First-principles data

Au2In intermetallic (P63/mmc, hexagonal) by PET-OMat-S (machine-learned potential) -> formation energy per atom -0.10 eV per atom
Ti4Cu5Ni intermetallic (P4/mmm, tetragonal) by PBEsol -> formation energy per atom -0.05 eV per atom
Ag2PbZrS4 (silver lead zirconium sulfide) (C2/m, monoclinic) by PBEsol -> formation energy per atom -0.71 eV per atom
PtNiGeSi (Pm) by PBEsol (remark: doubtful: it includes the strain energy of another functional's geometry) -> formation energy per atom -0.49 eV per atom
PtNiSi (platinum nickel silicide) (I-4m2, tetragonal) by PBEsol -> formation energy per atom -0.60 eV per atom
Mn2AsCl (P3m1) by AM05 (remark: not the ground state; doubtful: it includes the strain energy of another functional's geometry) -> formation energy per atom 0.17 eV per atom
CdZnSeTe (P3m1, trigonal) by PBEsol (remark: doubtful: it includes the strain energy of another functional's geometry) -> formation energy per atom -0.44 eV per atom
ZrTiS4 (P21212) by PBE -> formation energy per atom -1.31 eV per atom
Ag2ClF (P4/mmm) by PBEsol -> formation energy per atom -0.62 eV per atom
LuTaO4 (lutetium tantalum oxide) (Pc, monoclinic) by PBEsol -> formation energy per atom -3.29 eV per atom
In3V3N8 (indium vanadium nitride) (P-6, hexagonal) by PBE -> formation energy per atom -0.18 eV per atom
In4Te2SeS (Fmm2) by PBEsol -> formation energy per atom -0.32 eV per atom
TaVO5 (Pm) by PBEsol -> formation energy per atom -2.52 eV per atom
SiTa (I-4m2, tetragonal) by RPBE (remark: doubtful: it includes the strain energy of another functional's geometry) -> formation energy per atom 0.17 eV per atom
Sc3NbN4 (scandium niobium nitride) (Pm-3m, cubic) by PET-OMAD-S (machine-learned potential) -> formation energy per atom -1.94 eV per atom
Zr2Cr2Ni2Si5 (zirconium chromium nickel silicide) (Ibam, orthorhombic) by PBE -> formation energy per atom -0.53 eV per atom